HfTeSe₄, S-on-Se substitution (S_Se) (next to 2 Hf and 1 Te) in a sheet, 1 in 24 / PBEsol / substitution energy: -0.29 eV